{"compound": "wurtzite CoO(0001) with 5.7 bridging OH per nm² (a model of cobalt's native oxide), carrying the product of MoO2Cl2 → MoO2Cl* + Cl*", "system": "reaction MoO2Cl* + H2 → MoHOCl(OH)*, 1.40 nm² supercell, gas pressure 10 Pa", "method": "transition-state theory on r2SCAN+rVV10", "remark": "not checked against measurements; other bonds change too; with estimated vibrations", "log10 of the prefactor of the reaction from the adsorbed state in s⁻¹ at 250 °C": 10.5, "log10 of the first-order rate constant for reaction of the adsorbed species, in s⁻¹, at 250 °C": -3.8}
{"compound": "native oxide of tungsten, modeled as amorphous WO₃ with 4.1 OH per nm²", "system": "reaction O-[C5H13O2Si]* + MoCl5 → O-MoCl4* + [C5H13O2Si]Cl at a full inhibitor layer of trimethoxy(propyl)silane (bound by Si(nPr)(OMe)3 + H* → SiC5H13O2* + CH4O; 2.0 per nm²), less one molecule per cell,, 1.46 nm² supercell, gas pressure 10 Pa", "method": "transition-state theory on r2SCAN+rVV10", "remark": "not checked against measurements; an unconfirmed saddle; one patch of a glass that a learned potential made; with estimated vibrations", "log10 of the prefactor of the reaction from the adsorbed state in s⁻¹ at 400 °C": 13.2, "log10 of the first-order rate constant for reaction of the adsorbed species, in s⁻¹, at 400 °C": 2.0}
{"compound": "amorphous TiO₂ at 4.1 OH·nm⁻² bearing the O-MoO₂(acac)* species left when MoO₂(acac)2 reacts with O-H* and gives off Hacac", "system": "reaction MoO2(acac)* + H2 → MoHO(OH)(acac)*, 1.46 nm² supercell, gas pressure 10 Pa", "method": "transition-state theory on r2SCAN+rVV10", "remark": "not checked against measurements; one patch of a glass that a learned potential made; the precursor's own reaction is doubtful; with estimated vibrations", "log10 of the prefactor of the reaction from the adsorbed state in s⁻¹ at 250 °C": 11.8, "log10 of the first-order rate constant for reaction of the adsorbed species, in s⁻¹, at 250 °C": -6.0}
{"compound": "W(110) (clean surface)", "system": "reaction Mo(NtBu)2(NMe2)2 → Mo(NtBu)2(NMe2)* + NMe2* (Mo(NtBu)2(NMe2)2 = bis(tert-butylimido)bis(dimethylamido)molybdenum) at a full inhibitor layer of aniline (bound by aniline → C6H6N* + ½ H2; 2.7 per nm²), 1.48 nm² supercell, gas pressure 10 Pa", "method": "transition-state theory on r2SCAN+rVV10", "remark": "not checked against measurements; with estimated vibrations", "log10 of the prefactor of the reaction from the adsorbed state in s⁻¹ at 250 °C": 9.3, "log10 of the first-order rate constant for reaction of the adsorbed species, in s⁻¹, at 250 °C": -14.3}
{"compound": "Si(100)-(2×1), with one NH2 and one H on each dimer, and every NH2 on the same side of the row", "system": "reaction N-H* + RuO4 → N-RuO3(OH)*, 1.18 nm² cell, gas at 10 Pa", "method": "transition-state theory on r2SCAN+rVV10", "remark": "this method missed its lab check on sticking probabilities; a lower, reacted state exists; an electron probably moves on adsorption; with estimated vibrations", "log10 of the prefactor of the reaction from the adsorbed state in s⁻¹ at 250 °C": 12.0, "log10 of the first-order rate constant for reaction of the adsorbed species, in s⁻¹, at 250 °C": 3.0}
{"compound": "clean (100) surface of TiN", "system": "reaction [C4H9S]* + ZrCl4 → Cl* + [C4H9S]ZrCl3 at a full inhibitor layer of butanethiol (bound by BuSH → C4H9S* + ½ H2; 5.6 per nm²), 1.78 nm² supercell, gas pressure 10 Pa", "method": "transition-state theory on r2SCAN+rVV10", "remark": "not checked against measurements; from a constrained structure, not a true saddle; the reference layer relaxed to a lower form; the top may be a constrained point on the way into the layer; with estimated vibrations", "log10 of the prefactor of the reaction from the adsorbed state in s⁻¹ at 250 °C": 11.2, "log10 of the first-order rate constant for reaction of the adsorbed species, in s⁻¹, at 250 °C": -14.1, "log10 of the reaction probability at 250 °C": -28.3}
{"compound": "amorphous HfO₂ with 6.7 OH/nm²", "system": "reaction [C5H9O2]* + HfCl4 → Cl* + [C5H9O2]HfCl3* at a full inhibitor layer of pivalic acid (bound by tBuCOOH + OH* → C5H9O2* + H2O; 3.3 per nm²), 1.19 nm² supercell, gas pressure 10 Pa", "method": "transition-state theory on r2SCAN+rVV10", "remark": "not checked against measurements; from a constrained structure, not a true saddle; one patch of a glass that a learned potential made; the top is only an upper limit; the top may be a constrained point on the way into the layer; with estimated vibrations", "log10 of the prefactor of the reaction from the adsorbed state in s⁻¹ at 250 °C": 11.8}
{"compound": "hydroxylated wz-ZnO(0001) slab with a bridging OH surface density of 5.6 nm⁻²", "system": "reaction [C4H9S]* + Hf(NMe2)4 → NMe2* + [C4H9S]Hf(NMe2)3 (Hf(NMe2)4 = tetrakis(dimethylamido)hafnium) at a full inhibitor layer of butanethiol (bound by BuSH + OH* → C4H9S* + H2O; 5.5 per nm²), less one molecule per cell,, 1.44 nm² supercell, gas pressure 10 Pa", "method": "transition-state theory on r2SCAN+rVV10", "remark": "not checked against measurements; from a constrained structure, not a true saddle; the polar slab has an unscreened field; with estimated vibrations", "log10 of the prefactor of the reaction from the adsorbed state in s⁻¹ at 250 °C": 7.7}
{"compound": "Ru(0001) (clean surface)", "system": "reaction [C8H18O3P]* + Ru(tmm)(CO)3 → [C8H18O3P]Ru(tmm)(CO)2* + CO (Ru(tmm)(CO)3 = tricarbonyl(trimethylenemethane)ruthenium) at a full inhibitor layer of octylphosphonic acid (bound by OctPO3H2 → PC8H18O3* + ½ H2; 5.7 per nm²), less one molecule per cell,, 1.57 nm² supercell, gas pressure 10 Pa", "method": "transition-state theory on r2SCAN+rVV10", "remark": "not checked against measurements; from a constrained structure, not a true saddle; the reference layer relaxed to a lower form; with estimated vibrations", "log10 of the prefactor of the reaction from the adsorbed state in s⁻¹ at 250 °C": 12.5, "log10 of the first-order rate constant for reaction of the adsorbed species, in s⁻¹, at 250 °C": -33.0}
{"compound": "Cu(111) (clean surface)", "system": "reaction HfCp2Me2 → Hf(C5H5)2Me* + Me* (HfCp2Me2 = bis(cyclopentadienyl)dimethylhafnium) at a full inhibitor layer of butanethiol (bound by BuSH → C4H9S* + ½ H2; 6.1 per nm²), 1.48 nm² supercell, gas pressure 10 Pa", "method": "transition-state theory on r2SCAN+rVV10", "remark": "not checked against measurements; a surface atom is drawn up, over an unknown barrier; from a constrained structure, not a true saddle; the top is only an upper limit; the top may be a constrained point on the way into the layer; with estimated vibrations", "log10 of the prefactor of the reaction from the adsorbed state in s⁻¹ at 250 °C": 12.0}
{"compound": "amorphous MoO₃, OH coverage 4.1 nm⁻² (native MoOx model)", "system": "reaction O-H* + MoO2Cl2 → O-MoO2Cl* + HCl at a full inhibitor layer of ethanol (bound by EtOH + OH* → C2H5O* + H2O; 3.4 per nm²), less one molecule per cell,, 1.46 nm² supercell, gas pressure 10 Pa", "method": "transition-state theory on r2SCAN+rVV10", "remark": "not checked against measurements; from a constrained structure, not a true saddle; one patch of a glass that a learned potential made; with estimated vibrations", "log10 of the prefactor of the reaction from the adsorbed state in s⁻¹ at 400 °C": 13.2, "log10 of the first-order rate constant for reaction of the adsorbed species, in s⁻¹, at 400 °C": 7.3}
{"compound": "clean WC(0001) (W-terminated)", "system": "reaction Mo(CO)6 → Mo(CO)5* + CO*, 0.88 nm² supercell, gas pressure 10 Pa", "method": "transition-state theory on r2SCAN+rVV10", "remark": "this method missed its lab check on sticking probabilities; a lower path may exist; with estimated vibrations", "log10 of the prefactor of the reaction from the adsorbed state in s⁻¹ at 250 °C": 13.7, "log10 of the first-order rate constant for reaction of the adsorbed species, in s⁻¹, at 250 °C": -32.7}
{"compound": "amorphous SiO₂ with 4.1 OH/nm²", "system": "reaction CoCp(CO)2 → Co(C5H5)(CO)* + CO (CoCp(CO)2 = dicarbonyl(cyclopentadienyl)cobalt) at a full inhibitor layer of bis(dimethylamino)dimethylsilane (bound by SiMe2(NMe2)2 + H* → SiC4H12N* + C2H7N; 2.1 per nm²), less one molecule per cell,, 1.45 nm² supercell, gas pressure 10 Pa", "method": "transition-state theory on r2SCAN+rVV10", "remark": "not checked against measurements; one patch of a glass that a learned potential made; the reference layer relaxed to a lower form; the slab has a lower form; with estimated vibrations", "log10 of the prefactor of the reaction from the adsorbed state in s⁻¹ at 250 °C": 13.1, "log10 of the first-order rate constant for reaction of the adsorbed species, in s⁻¹, at 250 °C": -7.2}
{"compound": "non-crystalline RuO₂ skin on Ru(0001) carrying 3.8 OH groups per nm² (native oxide of ruthenium, modelled)", "system": "reaction O-H* + Ru(tmm)(CO)3 → O-Ru(CO)3(tmm·H)* (Ru(tmm)(CO)3 = tricarbonyl(trimethylenemethane)ruthenium) at a full inhibitor layer of butylphosphonic acid (bound by BuPO3H2 + OH* → PC4H10O3* + H2O; 3.8 per nm²), less one molecule per cell,, 1.57 nm² supercell, gas pressure 10 Pa", "method": "transition-state theory on r2SCAN+rVV10", "remark": "not checked against measurements; a surface atom is drawn up, over an unknown barrier; from a constrained structure, not a true saddle; one patch of a glass that a learned potential made; the reference layer relaxed to a lower form; with estimated vibrations", "log10 of the prefactor of the reaction from the adsorbed state in s⁻¹ at 250 °C": 12.4, "log10 of the first-order rate constant for reaction of the adsorbed species, in s⁻¹, at 250 °C": -22.2}
{"compound": "Ge(100)-(2×1), with one H on each dimer atom", "system": "reaction MoF6 → MoF5* + F*, 1.28 nm² cell, gas at 10 Pa", "method": "transition-state theory on r2SCAN+rVV10", "remark": "this method missed its lab check on sticking probabilities; a structure isn't fully relaxed; an electron probably moves on adsorption; its electronic state is in doubt; with estimated vibrations", "log10 of the prefactor of the reaction from the adsorbed state in s⁻¹ at 250 °C": 11.5, "log10 of the first-order rate constant for reaction of the adsorbed species, in s⁻¹, at 250 °C": -5.3}
{"compound": "bare Co(0001)", "system": "reaction [C4H7O]* + MoCl5 → Cl* + [C4H7O]MoCl4* at a full inhibitor layer of butanal (bound by butanal → C4H7O* + ½ H2; 6.1 per nm²), 1.47 nm² cell, gas at 10 Pa", "method": "transition-state theory on r2SCAN+rVV10", "remark": "not checked against measurements; a structure isn't fully relaxed; an upper limit; from a constrained structure, not a true saddle; the adsorbed precursor is ionized, so this holds only at about one per cell; the top may be a constrained point on the way into the layer; the true top may be higher; with estimated vibrations", "log10 of the prefactor of the reaction from the adsorbed state in s⁻¹ at 400 °C": 12.1, "log10 of the first-order rate constant for reaction of the adsorbed species, in s⁻¹, at 400 °C": -12.7}
{"compound": "bare cubic TaN(100), distorted", "system": "reaction HfCl4 → HfCl3* + Cl* at a full inhibitor layer of aniline (bound by aniline → C6H6N* + ½ H2; 3.9 per nm²), 1.54 nm² supercell, gas pressure 10 Pa", "method": "transition-state theory on r2SCAN+rVV10", "remark": "not checked against measurements; from a constrained structure, not a true saddle; its electronic state is in doubt; the ideal slab's distortion is peculiar to this cell; the top may be a constrained point on the way into the layer; with estimated vibrations", "log10 of the prefactor of the reaction from the adsorbed state in s⁻¹ at 250 °C": 13.1}
{"compound": "amorphous Si₃N₄ surface with 4.3 NH₂ nm⁻² and 4.3 NH nm⁻²", "system": "reaction Si(NCO)4 → SiC4N4O4* (in which the surface's Si-N bond parts), 1.16 nm² supercell, gas pressure 10 Pa", "method": "transition-state theory on r2SCAN+rVV10", "remark": "this method missed its lab check on sticking probabilities; its edge-sharing tetrahedra may be unusually reactive; one patch of a glass that a learned potential made; the adsorbed and transition states count from slightly different forms of the surface; the reference surface relaxed to a lower form; the slab has a lower form; the surface rearranged as it relaxed; with estimated vibrations", "log10 of the prefactor of the reaction from the adsorbed state in s⁻¹ at 250 °C": 11.1, "log10 of the first-order rate constant for reaction of the adsorbed species, in s⁻¹, at 250 °C": 3.1}
{"compound": "amorphous Ta₂O₅ with 4.7 OH/nm²", "system": "reaction Ru(cymene)(chd) → Ru(cymene)* + chd (Ru(cymene)(chd) = (1,3-cyclohexadiene)(p-cymene)ruthenium), 1.27 nm² supercell, gas pressure 10 Pa", "method": "transition-state theory on r2SCAN+rVV10", "remark": "this method missed its lab check on sticking probabilities; a lower path may exist; one patch of a glass that a learned potential made; the slab has a lower form; with estimated vibrations", "log10 of the prefactor of the reaction from the adsorbed state in s⁻¹ at 250 °C": 12.0, "log10 of the first-order rate constant for reaction of the adsorbed species, in s⁻¹, at 250 °C": -11.0}
{"compound": "Rh(111) (clean surface)", "system": "reaction Ru(EtCp)2 → C14H17Ru* + H* (by C-H scission; Ru(EtCp)2 = bis(ethylcyclopentadienyl)ruthenium) at a full inhibitor layer of butanethiol (bound by BuSH → C4H9S* + ½ H2; 7.0 per nm²), 0.99 nm² supercell, gas pressure 10 Pa", "method": "transition-state theory on r2SCAN+rVV10", "remark": "not checked against measurements; a surface atom is drawn up, over an unknown barrier; from a constrained structure, not a true saddle; r2SCAN+rVV10's magnetism here may be an artefact; with estimated vibrations", "log10 of the prefactor of the reaction from the adsorbed state in s⁻¹ at 250 °C": 13.0, "log10 of the first-order rate constant for reaction of the adsorbed species, in s⁻¹, at 250 °C": -37.6}
{"compound": "Mo(110) (clean surface)", "system": "reaction Si(NCO)4 → Si(NCO)3* + NCO* at a full inhibitor layer of aniline (bound by aniline → C6H6N* + ½ H2; 2.6 per nm²), 1.54 nm² supercell, gas pressure 10 Pa", "method": "transition-state theory on r2SCAN+rVV10", "remark": "not checked against measurements; an unconfirmed saddle; with estimated vibrations", "log10 of the prefactor of the reaction from the adsorbed state in s⁻¹ at 250 °C": 7.1, "log10 of the first-order rate constant for reaction of the adsorbed species, in s⁻¹, at 250 °C": -7.0}
{"compound": "amorphous InGaZnO₄ with 6.9 OH/nm²", "system": "reaction Ru(tmm)(CO)3 → Ru(tmm)(CO)2* + CO (Ru(tmm)(CO)3 = tricarbonyl(trimethylenemethane)ruthenium) at a full inhibitor layer of aniline (bound by aniline + OH* → C6H6N* + H2O; 4.3 per nm²), 1.16 nm² supercell, gas pressure 10 Pa", "method": "transition-state theory on r2SCAN+rVV10", "remark": "not checked against measurements; from a constrained structure, not a true saddle; one patch of a glass that a learned potential made; the slab has a lower form; with estimated vibrations", "log10 of the prefactor of the reaction from the adsorbed state in s⁻¹ at 250 °C": 13.1, "log10 of the first-order rate constant for reaction of the adsorbed species, in s⁻¹, at 250 °C": -32.1}
{"compound": "amorphous Al₂O₃ with 7.2 OH/nm²", "system": "reaction SiMe2Cl2 → SiMe2Cl* + Cl* (with one of the surface's OH pulled off it and onto the Si in the product's settled form, so that the unit has no bond to the surface; SiMe2Cl2 = dichlorodimethylsilane), 1.11 nm² supercell, gas pressure 10 Pa", "method": "transition-state theory on r2SCAN+rVV10", "remark": "this method missed its lab check on sticking probabilities; a lower path may exist; one patch of a glass that a learned potential made; the slab has a lower form; with estimated vibrations", "log10 of the prefactor of the reaction from the adsorbed state in s⁻¹ at 250 °C": 13.0, "log10 of the first-order rate constant for reaction of the adsorbed species, in s⁻¹, at 250 °C": 1.2}
{"compound": "Ir(111) (clean surface)", "system": "reaction MoCl5 → MoCl5* (between the inhibitors) at a full inhibitor layer of (dimethylamino)trimethylsilane (bound by SiMe3(NMe2) → SiC5H14N* + ½ H2; 1.9 per nm²), 1.59 nm² supercell, gas pressure 10 Pa", "method": "transition-state theory on r2SCAN+rVV10", "remark": "not checked against measurements; from a constrained structure, not a true saddle; the adsorbed precursor is ionized, so this holds only at about one per cell; the inhibitors move aside, over an unknown barrier; the top may be a constrained point on the way into the layer; the top may be too high; with estimated vibrations", "log10 of the prefactor of the reaction from the adsorbed state in s⁻¹ at 400 °C": 11.4, "log10 of the forward rate per site in s⁻¹ at 400 °C, ignoring the reverse reaction": 4.1}
{"compound": "clean (111) face of CoSi₂ exposing a Si-Co-Si triple layer", "system": "reaction HfCl4 → HfCl3* + Cl* at a full inhibitor layer of butanethiol (bound by BuSH → C4H9S* + H*; 3.6 per nm²), 1.10 nm² supercell, gas pressure 10 Pa", "method": "transition-state theory on r2SCAN+rVV10", "remark": "not checked against measurements; an unconfirmed saddle; with estimated vibrations", "log10 of the prefactor of the reaction from the adsorbed state in s⁻¹ at 250 °C": 12.6, "log10 of the first-order rate constant for reaction of the adsorbed species, in s⁻¹, at 250 °C": 6.2}